- rhombohedral Ti4PdPt3SnSi3 [R3m]: rVV10 direction-averaged hole mass m_h (harmonic mean) 0.774 m0
- rhombohedral InSbSTe2 [R3m], sheet, 1L: r²SCAN+rVV10 (remark: doubtful: it includes the strain energy of another functional's geometry) E_f -0.27 eV atom⁻¹
- trigonal Si2CGe [P3m1], sulfur incorporated on the carbon sublattice (S_C), site fraction 1/9: PBE+D3(BJ) mean density of states in a window of roughly ±0.4 eV centred on E_F 0.181 states/eV per atom
- 2H-ZnS, (10-10)-oriented surface, slab thickness = 13.3 Å: HSE06@PBE calculated energy gap 3.31 eV [experimental value: bulk ZnS (2H, P63mc): band gap 3.91 eV (2 K, gap at Gamma)]